First-principles data

* gaseous Ir(C5Me5)(cod), cod: 1,5-cyclooctadiene: ωB97M-V//PBE0-D3(BJ) ground-state spin multiplicity (2S+1) 1
* gaseous GeFI, name: fluoroiodogermylene: ωB97M-V//ωB97X-D3(BJ) multiplicity of the electronic ground state 1
* gaseous TiClBr2⁺, cation of: dibromochlorotitanium: ωB97M-V//ωB97X-D3(BJ) multiplicity of the electronic ground state 1
* gaseous CoI⁺, cation of: cobalt monoiodide: ωB97M-V//ωB97X-D3(BJ) multiplicity of the electronic ground state 4
* gaseous FeI2(CO)4⁻, anion of: tetracarbonyldiiodoiron: ωB97M-V//ωB97X-D3(BJ) multiplicity of the electronic ground state 2
* gaseous Pt(OAc)⁺, cation of: (acetato)platinum: ωB97M-V//ωB97X-D3(BJ) multiplicity of the electronic ground state 1
* gaseous NEt⁻, anion of: ethylnitrene: ωB97M-V//ωB97X-D3(BJ) multiplicity of the electronic ground state 2
* gaseous Ru(dmpd)⁻, anion of: (2,4-dimethylpentadienyl)ruthenium: ωB97M-V//ωB97X-D3(BJ) multiplicity of the electronic ground state 3
* gaseous Rh(dmae)⁺, cation of: (2-dimethylaminoethoxo)rhodium: ωB97M-V//ωB97X-D3(BJ) multiplicity of the electronic ground state 2
* gaseous Zr(OEt), name: ethoxozirconium: ωB97M-V//ωB97X-D3(BJ) multiplicity of the electronic ground state 2
* gaseous RhOI⁺, cation of: iodooxorhodium: ωB97M-V//ωB97X-D3(BJ) (remark: a ground state's spin is unsure) multiplicity of the electronic ground state 4
* gaseous CrCl3: ωB97M-V//PBE0-D3(BJ) ground-state spin multiplicity (2S+1) 4
* gaseous FeF2(CO)2⁺, cation of: dicarbonyldifluoroiron: ωB97M-V//ωB97X-D3(BJ) (remark: a ground state's spin is unsure) multiplicity of the electronic ground state 6
* gaseous IrF4: ωB97M-V//PBE0-D3(BJ) ground-state spin multiplicity (2S+1) 4
* gaseous NiBr⁺, cation of: nickel monobromide: ωB97M-V//ωB97X-D3(BJ) (remark: a ground state's spin is unsure) multiplicity of the electronic ground state 3
* gaseous V(OH)2⁺, cation of: dihydroxovanadium: ωB97M-V//ωB97X-D3(BJ) multiplicity of the electronic ground state 3
* gaseous InCl2: ωB97M-V//ωB97X-D3(BJ) ground-state spin multiplicity (2S+1) 2
* gaseous RuCl(NH2)⁺, cation of: amidochlororuthenium: ωB97M-V//ωB97X-D3(BJ) multiplicity of the electronic ground state 4
* gaseous Te(vinyl)⁺, cation of: vinyltellurium: ωB97M-V//ωB97X-D3(BJ) multiplicity of the electronic ground state 3
* gaseous P(NH2)⁻, anion of: amidophosphorus: ωB97M-V//ωB97X-D3(BJ) multiplicity of the electronic ground state 2
* gaseous Ir(NH3), name: ammineiridium: ωB97M-V//ωB97X-D3(BJ) multiplicity of the electronic ground state 2
* gaseous AlHPh⁻, anion of: hydrido(phenyl)aluminium: ωB97M-V//ωB97X-D3(BJ) multiplicity of the electronic ground state 1
* gaseous Mn(CO)5: ωB97M-V//PBE0-D3(BJ) ground-state spin multiplicity (2S+1) 2
* gaseous Mo(iPrCp)2⁺, cation of: bis(isopropylcyclopentadienyl)molybdenum: ωB97M-V//ωB97X-D3(BJ) multiplicity of the electronic ground state 4